Simulation summary

When the band of the rock of PH2 bonded to Si (one mode per cell) at the reacting site after the step PH3(g) → PH2* + H* (at the two atoms of one dimer (bare Si and bare Ge)) on pristine Si(001)(2×1) (2.4 nm² cell) is calculated with PBEsol (remark: not checked against measurements; the product may have lower forms), the infrared intensity (per cell, field normal to the surface) is 2.7 km/mol. When the band of the Si-O stretch of OH bonded to Si (mixed with the motion of the slab's own bonds; bend of OH bonded to Si; one mode per cell) at the reacting site after the step O-H* + O-SiCl3* → (O)2SiCl2* + HCl (earlier: SiCl4 binds at O-H and loses Cl as HCl) on OH-terminated amorphous SiO2 (4.1 OH nm⁻²) (1.5 nm² cell) is calculated with r²SCAN+rVV10 (remark: not checked against measurements; one small patch, and a learned potential made the glass; the product may have lower forms), the infrared intensity (per cell, field normal to the surface) is 0.0 km/mol. When the band of the bend of OH bonded to two Al (the highest in wavenumber of 3 such; 4 modes per cell) at the reacting site before the step O-H* + O-HfCl3* → (O)2HfCl2* + HCl (earlier: HfCl4 binds at O-H and loses Cl as HCl) on OH-terminated α-Al2O3(0001) with 15.3 bridging OH nm⁻² (1.4 nm² cell) is calculated with PBEsol (remark: not checked against measurements; rough, from few k-points), the infrared intensity (per cell, summed over both in-plane directions) is 640 km/mol. When the band of the antisymmetric N-H stretch of weakly hydrogen-bonded NH2 bonded to Si (2 modes per cell) at the reacting site before the step N-H* + SiMe2(NMe2)2 → N-SiMe(NMe2)2* + CH4 on β-Si3N4(0001) with NH2 and NH coverages of 6.0 and 6.0 nm⁻² (1.5 nm² cell) is calculated with PBEsol (remark: not checked against measurements; rough, from few k-points), the infrared intensity (per cell, summed over both in-plane directions) is 72 km/mol.